First-principles data

Ru(0001), with a quarter layer of O in hcp hollows (2×2), Ru atom (in C5H5Ru; bonded to 5 C, and to O and Ru of the surface) of the adsorbed product of the step RuCp2 → Ru(C5H5)* + C5H5*, coverage 0.99 per nm² | r2SCAN ΔSCF on r2SCAN+rVV10 geometries (remark: its lab check passed, but had no case like this; the product may have lower forms; less sure for a transition metal in a compound) | EB(Ru 3d5/2) (EF = 0, calibrated to one experimental line) 279.73 eV | ruthenium 3d5/2 core-electron binding energy shift (ΔCEBE) from the same level in the substrate -0.27 eV | initial-state part of BE(Ru 3d5/2) − BE(substrate Ru 3d5/2) -0.62 eV | final-state (screening) contribution to the Ru 3d5/2 binding energy shift from the substrate line 0.35 eV